DFT results

Crystal	Space group	Case	Functional	Remark	Result
cesium strontium chloride	Cm	uniaxial strain ∥ [100]: +0.75%	GGA-PBEsol	doubtful	hole conductivity effective mass (directional harmonic mean) 2.544 m₀
ZrSnSe4	-	2D sheet	GGA-PBE	-	electron work function 6.06 eV
Sc4In2SbAs	P4/mmm	-	GGA-PBE	-	N(E) within ~0.2 eV of EF 0.870 states/eV per atom
TaW2MoS8	P-6m2	(0001)-plane biaxial strain: -0.5%	PBE+D3(BJ)	-	N(E) within ~0.4 eV of EF 0.174 states/eV per atom; energy relative to the unstrained structure 0.961 meV atom⁻¹; mean in-plane stress σ∥ (positive = tensile) -1.474 GPa